crystal  space group  case  functional  result  measured
orthorhombic perovskite NaOsO₃  -  transition: Néel  r2SCAN linear response, mean field  Néel temperature in the mean-field approximation (linear response) 875 K  -
orthorhombic perovskite TbFeO₃  -  -  r2SCAN linear response, mean field  Néel temperature in the mean-field approximation (linear response) 837 K  -
Ga2CrMoO6  R3  transition: Néel  r2SCAN linear response, mean field  Néel temperature in the mean-field approximation (linear response) 879 K  -
tetragonal InVCl₂F₂  P4/mmm  -  r2SCAN linear response, mean field  Néel temperature in the mean-field approximation (linear response) 89 K  -
CsMgFeTe3  Cmcm  transition: Néel  r2SCAN linear response  Néel temperature in the mean-field approximation (linear response) 675 K; Curie-Weiss temperature from linear response -617 K; magnon bandwidth from linear-response theory 80 meV; magnon velocity from linear response 47.8 km s⁻¹  -
SrCoH3  Pm-3m  -  r2SCAN linear response, mean field  Néel temperature in the mean-field approximation (linear response) 503 K  -
trigonal BaRu₂O₆  P-31m  -  r2SCAN linear response, mean field  Néel temperature in the mean-field approximation (linear response) 922 K  -
orthorhombic Sr₂CrRuO₆  Pmma  -  r2SCAN linear response, mean field  Néel temperature in the mean-field approximation (linear response) 613 K  -
orthorhombic NaFeO₂  Pmc2₁  -  r2SCAN linear response, mean field  Néel temperature in the mean-field approximation (linear response) 1401 K  -
tetragonal RbCoO₂  I-42d  transition: Néel  r2SCAN+U linear response  Néel temperature in the mean-field approximation (linear response) 1105 K; Curie-Weiss temperature from linear response -1041 K; magnon bandwidth from linear-response theory 165 meV; magnon velocity from linear response 50.4 km s⁻¹  -
tetragonal K₂CoPdF₆  P4/mmm  -  r2SCAN linear response, mean field  Néel temperature in the mean-field approximation (linear response) 686 K  -
orthorhombic MoTcFeB₂  Cmmm  transition: Néel  PBE linear response, mean field  Néel temperature in the mean-field approximation (linear response) 415 K  -
cubic RbMnCl₃  -  transition: Néel  r2SCAN linear response, mean field  Néel temperature in the mean-field approximation (linear response) 203 K  -
tetragonal KFeO₂  I-42d  -  r2SCAN linear response, mean field  Néel temperature in the mean-field approximation (linear response) 1516 K  -
tetragonal KMnCrTe₂  P4₂/mmc  transition: Néel  PBE+U linear response, mean field  Néel temperature in the mean-field approximation (linear response) 872 K  -
Nd2CrO4  I4/mmm  -  r2SCAN linear response, mean field  Néel temperature in the mean-field approximation (linear response) 448 K  -
rhombohedral ordered W₀.₆Mo₀.₄Cl₃  R-3  -  r2SCAN linear response, mean field  Néel temperature in the mean-field approximation (linear response) 626 K  -
KOsO3  Pm-3m  -  r2SCAN linear response, mean field  Néel temperature in the mean-field approximation (linear response) 986 K  -
SrFe2S4  I422  -  r2SCAN linear response, mean field  Néel temperature in the mean-field approximation (linear response) 1851 K  -
tetragonal Ba₃Re₂O₇  I4/mmm  -  r2SCAN linear response, mean field  Néel temperature in the mean-field approximation (linear response) 1353 K  -
cubic CoS  F-43m  -  r2SCAN linear response, mean field  Néel temperature in the mean-field approximation (linear response) 235 K  -
monoclinic K₂MoCl₆  C2/m  -  r2SCAN linear response, mean field  Néel temperature in the mean-field approximation (linear response) 33 K  -
orthorhombic TlFeCl₃  Cmmm  transition: Néel  r2SCAN+U linear response  Néel temperature in the mean-field approximation (linear response) 213 K; Curie-Weiss temperature from linear response -231 K; magnon bandwidth from linear-response theory 28 meV; magnon velocity from linear response 12.6 km s⁻¹  TlFeCl3 (P63/mmc): Curie-Weiss temperature = 2 K (fit above about 80 K)
Fe2Ga2GeN5  C2  transition: Néel  r2SCAN linear response, mean field  Néel temperature in the mean-field approximation (linear response) 971 K  -